Q: What does BEEF-vdW give for SbPSe [Immm]?
A: The energy of formation is 0.20 eV per atom.

Task: estimate the r²SCAN+D4 result for Ba4N2ClI [R-3m] (remark: doubtful: it includes the strain energy of another functional's geometry).
Answer: energy of formation -1.53 eV per atom

Q: What does r²SCAN give for Cs2LaAgBr6 [Fm-3m]?
A: The energy of formation is -1.97 eV per atom.

Q: What does PET-MAD-S 1.6+D3(BJ) (machine-learned potential) give for CdZn3Be2S4Te2 [P1]?
A: The energy of formation is -0.84 eV per atom.

Task: estimate the HSE result for LaYPtGe [Amm2].
Answer: energy of formation -1.14 eV per atom

Task: estimate the r²SCAN+rVV10 result for AlSc2N3 [P-3m1] (remark: doubtful: it includes the strain energy of another functional's geometry).
Answer: energy of formation -1.98 eV per atom

Q: What does r²SCAN give for Mo4CaBaO8 [Amm2]?
A: The energy of formation is -2.08 eV per atom.

Q: What does LDA give for CrReB2 [Amm2]?
A: The energy of formation is -0.43 eV per atom.

Task: estimate the HSE result for CaCs2I2Cl2 [I4/mmm] (remark: doubtful: it includes the strain energy of another functional's geometry).
Answer: energy of formation -2.01 eV per atom

Q: What does GGA-PBEsol give for stannite-type MnCu2GeSe4?
A: The energy of formation is -0.24 eV per atom.

Q: What does PET-MAD-S 1.6 (machine-learned potential) give for Cd3Se2Te [Imm2]?
A: The energy of formation is -0.69 eV per atom.

Q: What does HSE give for Nb2AsP [Pmc21]?
A: The energy of formation is -0.89 eV per atom.

Q: What does r²SCAN give for MoGeO2 [R-3m]?
A: The energy of formation is -1.28 eV per atom.

Task: estimate the r²SCAN result for SrPb2Br5Cl [Cm].
Answer: energy of formation -1.67 eV per atom

Q: What does LDA+SOC give for Al2Mo5W [P-4m2] (remark: doubtful: it includes the strain energy of another functional's geometry)?
A: The energy of formation is -0.21 eV per atom.

Task: estimate the r²SCAN result for Cd3Zn3SeTe5 [P3m1].
Answer: energy of formation -0.56 eV per atom

Task: estimate the HSE06+D3(BJ) result for Zr3SSe3Te2 [P3m1].
Answer: energy of formation -1.42 eV per atom

Task: estimate the vdW-DF-cx result for Zn3Hf [P63/mmc] (remark: doubtful: it includes the strain energy of another functional's geometry).
Answer: energy of formation -0.23 eV per atom

Q: What does mBEEF give for LaZn4Ag2 [I4/mmm] (remark: doubtful: it includes the strain energy of another functional's geometry)?
A: The energy of formation is -0.26 eV per atom.

Task: estimate the PET-OMat-S (machine-learned potential) result for PtNb3Ta [Cm].
Answer: energy of formation -0.22 eV per atom

Task: estimate the LDA result for AuYTe2 [R-3m].
Answer: energy of formation -0.55 eV per atom

Q: What does PET-OMAD-S (machine-learned potential) give for In5Ga2N3As4 [R3m]?
A: The energy of formation is 0.07 eV per atom.

Task: estimate the BEEF-vdW result for GaInCd2Ag4 [Cmmm].
Answer: energy of formation 0.00 eV per atom

Task: estimate the optB86b-vdW result for AsPO4 [Cmcm].
Answer: energy of formation -1.82 eV per atom